Calculated properties

r2SCAN predicts that orthorhombic SnPd3Ca3 (Cmcm, no. 63) has a PDOS(E_F) of calcium 3d orbitals per eV per atom of Ca of 0.35, a PDOS(E_F) of palladium 4d orbitals per eV per atom of Pd of 0.25, a PDOS(E_F) of tin 5s orbitals per eV per atom of Sn of 0.069 and a PDOS(E_F) of tin 5p orbitals per eV per atom of Sn of 0.69.
r2SCAN gives MgPd6In (P-6m2) an absorptive part of the interband relative permittivity at 0.5 eV of 83, an absorptive part of the interband relative permittivity at 0.75 eV of 43, an absorptive part of the interband relative permittivity at 1 eV of 27, an absorptive part of the interband relative permittivity at 1.25 eV of 25, an absorptive part of the interband relative permittivity at 1.5 eV of 23 and an absorptive part of the interband relative permittivity at 2 eV of 19.
r²SCAN+rVV10 gives orthorhombic BiBa4AsO (Cmcm, no. 63) a shortest Ba–O distance of 2.61 Å, a shortest Ba–As distance of 3.29 Å and a shortest Ba–Bi distance of 3.51 Å.
HSE06 predicts that monoclinic NpK2Rb3S6 (C2/m, no. 12) has a calculated bandgap energy of 1.86 eV.
r2SCAN predicts that tetragonal PtNi2Ti2 (P4/mbm, no. 127) has a cell volume per atom of 13.4 Å3/atom.
r2SCAN predicts that monoclinic potassium azidotetrazolate (KCN7) (P2_1/c, no. 14) has a calculated bandgap energy of 3.65 eV.
r²SCAN+rVV10 gives tetragonal AmRbSe4 (P4/nbm, no. 125) a μ_Am of 6.12 μB and a μ_Se of -0.06 μB.
r2SCAN predicts that the 193Ir Mössbauer parameters of orthorhombic Ir2La3Ge3 (Cmcm, no. 63) has a chemical isomer shift of Ir relative to iridium metal of 0.59 mm/s.
HSE06 predicts that LaMgCrSnO6 (Pc) has a highest Cr on-site moment magnitude within atom-centered spheres of 2.43 μB.
r2SCAN gives cubic Zr3HfP4 (Pm-3m, no. 221) a calculated bandgap energy of 0.00 eV.
r2SCAN predicts that tetragonal Rh2CaAs2 (I4/mmm, no. 139) has an average QTAIM charge of Ca of 1.44 e, an average QTAIM charge of Rh of -0.38 e and an average QTAIM charge of As of -0.34 e.
r2SCAN predicts that orthorhombic AuCaGe2 (Cmcm, no. 63) has an absorptive part of the interband relative permittivity at 0.5 eV of 59, an absorptive part of the interband relative permittivity at 0.75 eV of 26, an absorptive part of the interband relative permittivity at 1 eV of 19, an absorptive part of the interband relative permittivity at 1.25 eV of 21, an absorptive part of the interband relative permittivity at 1.5 eV of 15 and an absorptive part of the interband relative permittivity at 2 eV of 11.
r2SCAN predicts that monoclinic Rb2GeB4O9 (P2_1, no. 4) has an elastic constant C46 of -1.5 GPa.
r2SCAN predicts that trigonal Ga3ZnSc2 (P3m1, no. 156) has a ratio of absorption cross-section to particle volume for a small sphere suspended in water at wavelengths of 400 to 700 nm of 12 μm²/μm³ and a ratio of absorption cross-section to particle volume for a small sphere suspended in water at wavelengths of 700 to 1350 nm of 3.6 μm²/μm³.
r²SCAN+rVV10 predicts that Cu4ZrTe4 (I-42m) has a shortest Cu–Te distance of 2.59 Å and a shortest Zr–Te distance of 2.74 Å.
r2SCAN gives Mg5Zn (Cm) an absorptive part of the interband relative permittivity at 3 eV of 2.8 and an absorptive part of the interband relative permittivity at 5 eV of 0.54.
r²SCAN+U predicts that trigonal NpPtCoO6 (P-31c, no. 163) has a ΔH_f of -1.77 eV atom⁻¹.
r²SCAN+rVV10 shifted to the HSE06 gap predicts that monoclinic BaSI (C2/m, no. 12) has a zero-frequency electronic refractive index of 2.05, an ε_∞ of 4.19, a refractive index at 589 nm of 2.11, a birefringence Δn at long wavelengths of 0.187, a birefringence at 589 nm of 0.204 and a photon energy at which the direct absorption coefficient reaches 1 μm⁻¹ of 3.26 eV.
r²SCAN+rVV10 predicts that cubic HgSrKSb (F-43m, no. 216) has an electron band mass of 0.23 m₀.
r²SCAN+rVV10 predicts that rhombohedral stannous selenide (SnSe) (R3m, no. 160) has a shortest Sn–Se distance of 2.90 Å.
r2SCAN predicts that tetragonal PdRh4La2As3 (P-4m2, no. 115) has a mean Bader atomic volume of lanthanum of 20.4 Å3, a mean Bader atomic volume of rhodium of 18.5 Å3, a mean Bader atomic volume of palladium of 17.4 Å3 and a mean Bader atomic volume of arsenic of 17.9 Å3.
r2SCAN predicts that tetragonal InTiRh2 (I4/mmm, no. 139) has a reflectivity (450 nm) of 56 %, a reflectivity (550 nm) of 50 %, a reflectivity (633 nm) of 52 % and a reflectivity (650 nm) of 52 %.
r²SCAN+rVV10 predicts that Sr3NiP2 (Pnma) has a mean Bader atomic volume of strontium of 20.5 Å3, a mean Bader atomic volume of nickel of 18.9 Å3 and a mean Bader atomic volume of phosphorus of 34.1 Å3.
r2SCAN gives cubic AgCu4Sr (F-43m, no. 216) a cell volume per atom of 16.0 Å3/atom.
r2SCAN gives monoclinic Zn2CuY8 (C2/m, no. 12) a density of electronic states at ε_F of 0.65 per eV per atom.
r²SCAN+rVV10 predicts that orthorhombic Ag5LiBr2Cl4 (Amm2, no. 38) has a cell volume per atom of 23.3 Å3/atom.
r²SCAN+U+rVV10 gives monoclinic MnK2I2Br4 (C2/m, no. 12) a Fermi-level density of states g(E_F) in the presence of SOC of 0.11 per eV per atom.
r2SCAN gives tetragonal Al8PdSc2 (P4/mmm, no. 123) (remark: metallic, and in good metals electrons carry most of the heat) an electronic contribution to the thermal conductivity at 300 K (Wiedemann–Franz law) of 65 W m-1 K-1, a ratio of bulk to shear moduli (K/G) of 1.42, a speed of longitudinal sound waves of 7.30 km/s, a shear sound velocity of 4.40 km/s, an average sound velocity of 4.86 km/s, a Debye temperature (Θ_D) of 562 K and a κ_min of 1.3 W m-1 K-1.
r²SCAN shifted to the HSE06 gap gives orthorhombic Pu3AlS6 (Cmc2_1, no. 36) a zero-frequency electronic refractive index of 2.40, an ε_∞ of 5.74, a refractive index at 589 nm of 2.57, a birefringence Δn at long wavelengths of 0.098, a birefringence at 589 nm of 0.177 and a photon energy at which the direct absorption coefficient reaches 1 μm⁻¹ of 2.52 eV.
r2SCAN gives monoclinic NaMoO6I (P2_1, no. 4) a ΔH_f of -1.45 eV atom⁻¹.
r²SCAN+rVV10 gives orthorhombic C7H3NO4Zn (Pna2_1, no. 33) an electron density-of-states effective mass of 8.6 m₀, a conduction band effective density of states N_c at 300 K of 6.3e+20 cm⁻³, a gap to the next-higher conduction band of 0.00 eV, a hole effective mass of 4.7 m₀, a density of states effective mass of holes of 10 m₀ and a hole effective density of states (Nv) at 300 K of 8.3e+20 cm⁻³.
r²SCAN+rVV10 gives rhombohedral In2LaTlCl6 (R3, no. 146) an electron band mass of 1.90 m₀.